DFT results

* monoclinic ZrO2 in P21/c, N on O's site next to Sr on Zr's site, charge +2, spin 1/2, on the O site with 3 Zr at a mean 2.09 Å, about C1 symmetry, nucleus: Zr with 6 O at 2.07 to 2.20 Å and 1 N at 2.41 Å, 2.41 Å from the atom with the most spin: DFT-HSE06 e²qQ/h (⁹¹Zr) -46.7 MHz, asymmetry parameter of the electric-field-gradient (EFG) tensor 0.27, net unpaired spin inside the atomic Voronoi polyhedron -0.004 electrons, atomic s spin population ρ<sub>s</sub> (PAW sphere) -0.001 electrons, integrated p spin density inside the atomic PAW sphere -0.001 electrons, integrated d spin density inside the atomic PAW sphere -0.003 electrons